* gaseous Rh(acac)(chd), name: (acetylacetonato)(1,3-cyclohexadiene)rhodium: G0W0@ωB97X-D3(BJ)//ωB97X-D3(BJ) (remark: not checked against measurements) EB of occupied level 31 (numbered from the HOMO, degenerate levels grouped) 23.6 eV, EB of occupied level 32 (numbered from the HOMO, degenerate levels grouped) 24.3 eV, EB of occupied level 33 (numbered from the HOMO, degenerate levels grouped) 26.3 eV, EB of occupied level 34 (numbered from the HOMO, degenerate levels grouped) 31.0 eV
* gaseous Co(iPr-amd)2, name: bis(N,N'-diisopropylacetamidinato)cobalt: G0W0@ωB97X-D3(BJ)//ωB97X-D3(BJ) (remark: not checked against measurements) EB of occupied level 31 (numbered from the HOMO, degenerate levels grouped) 14.4 eV, EB of occupied level 32 (numbered from the HOMO, degenerate levels grouped) 14.4 eV, EB of occupied level 33 (numbered from the HOMO, degenerate levels grouped) 14.9 eV, EB of occupied level 34 (numbered from the HOMO, degenerate levels grouped) 15.1 eV, EB of occupied level 35 (numbered from the HOMO, degenerate levels grouped) 15.1 eV, EB of occupied level 36 (numbered from the HOMO, degenerate levels grouped) 15.8 eV